First-principles data

Crystal & Space group & Case & Theory & Result \\
\hline
cubic HfZr$_2$Al & Fm-3m & same cell size and shape as HfZr$_2$Ga & GGA-PBE & calculated electronic band gap 0.00 eV \\
hexagonal Y$_3$TiO$_6$ & P-62m & under biaxial strain of +1% in the (0001) plane & r2SCAN meta-GGA & cell parameter a 6.897 Å; lattice constant c 4.205 Å; ρ$_{calc}$ 3.936 g/cc; average nearest-neighbor distance 2.067 Å; shortest Ti–neighbor distance in the first coordination shell 1.898 Å; maximum distance from Ti to its first-shell neighbors 2.103 Å \\
wurtzite CdSe & P6$_3$mc & under uniaxial strain of +3% in the [0001] direction, other dimensions fixed & LAK & strain energy 6.874 meV atom⁻¹; uniaxial stress (tension positive) 2.386 GPa \\
tetragonal RuPt & P4/mmm & under biaxial strain of +0.8% in the (001) plane & WC & mean atomic volume 14.4 Å^3/atom \\